DFT results

RPBE on rescaled rev-vdW-DF2 geometries gives subsurface interstitial F under the Ni/Si-terminated NiSi(111) surface (axes b < a < c, the most weakly bound atom of an adsorbed layer of 5.2 F atoms/nm² (4 per cell), with the others left on the surface, most stable site 2.15 to 4.3 Å deep) (remark: the same calculation in rev-vdW-DF2 missed its lab check on pure metals) an energy relative to adsorbed F of 3.68 eV.